ferroelectric orthorhombic HfO2, substitutional La on the Hf site, charge +1, spin 1, about C1 symmetry, nucleus: O with 3 Hf at 2.13 to 2.24 Å and 1 O at 2.29 Å, with the most spin
functional: r2SCAN on HSE06 geometries
remark: a lower, rearranged state exists; the defect's images may have set the spin's place; the electron may be partly the host's own; in a test radical the isotropic part was over 25% off the all-electron value
a_iso(¹⁷O): -40.1 MHz
axial component of the ¹⁷O hyperfine tensor, (A∥ − A_iso)/2: -41.6 MHz

OH-terminated α-cristobalite SiO2(101) bearing 4.9 single Si–OH groups per square nanometer, surface O atom (bonded to Si, and to Sn of the adsorbate; 0.3 Å below the adsorbate-free surface's top heavy atom) beside the adsorbed product of the step O-SnMe(NMe2)2* + O3 → O-Sn(NMe2)2(OOOMe)* (earlier: SnMe(NMe2)3 binds at O-H and loses NMe2 as HNMe2), coverage 0.61 per nm²
functional: r2SCAN+rVV10
remark: the product may have lower forms
d_O-Si: 1.60 angstrom
surface–adsorbate O–Sn bond length: 1.95 angstrom

diamond cubic Si [#227], substitutional As atom neighboring a substitutional As atom, net spin 0 μB at charge +2 and 1 μB at charge +1
functional: DD-r2SCAN
remark: the pair isn't bound at some charges
configuration-coordinate difference ΔQ between the q = +2 and q = +1 equilibrium geometries: 1.91 amu^½ Å
maximum atomic displacement between charge states +2 and +1: 0.12 angstrom

cubic GaP, substitutional N on the P site neighboring a vacant Ga site, charge -2, spin 1/2, about C1 symmetry
functional: DD-PBE0 on HSE06 geometries
sum of Ga atomic spin populations: 0.12 electrons
sum of N atomic spin populations: 0.00 electrons
sum of P atomic spin populations: 0.88 electrons